DFT results

Within PBEsol, randomly placed Re atoms on Ni sites in NiAl in Pm-3m (11.8 per 100 lattice sites, or 24% of the Ni sites) is found to have a typical Re–Re NN distance of 2.96 angstrom, a typical nearest-neighbor distance from Re to Ni of 2.88 angstrom, a typical nearest-neighbor distance from Re to Al of 2.53 angstrom, a typical Ni–Ni NN distance of 2.83 angstrom, a typical nearest-neighbor distance from Ni to Al of 2.47 angstrom and a typical Al–Al NN distance of 2.82 angstrom.